Computed values

Within r2SCAN+rVV10, the (105) face of Bi2Sb [I4/mmm] is found to have a surface energy of 0.4 J/m2.
Within r2SCAN+U+rVV10, CaTiCl6 [P321] is found to have a calculated least direct gap of 2.51 eV.
Within r2SCAN meta-GGA, Al2HfO5 [P2_1/c] is found to have a volume of 11 Å³/atom.
Within r2SCAN+U, TiTaVO6 [P4_2nm] is found to have a bulk modulus of 233 GPa.
Within HSE06 hybrid DFT, ordered GeTe0.75Se0.25 [R-3m] is found to have a calculated least direct gap of 0.30 eV.
The (1-10) face of YBi5Ti3MoO18 [P1] was studied in r2SCAN meta-GGA, where its surface energy equals 0.9 J/m2.
CoAlO3 [R3c] was studied in r2SCAN meta-GGA, where its shear modulus equals 166 GPa and its Young's modulus equals 411 GPa.
Within an independent-particle absorption spectrum (r2SCAN+rVV10, shifted to HSE06's gap), titanium(IV) pyrophosphate (TiP2O7) [Pc] (gap: HSE06, wavelength: 589, thickness: 500) is found to have a calculated height of the onset of absorption above the band gap of 0.20 eV, a refractive index at 589 nm of 1.71 and a birefringence at 589 nm of 0.166.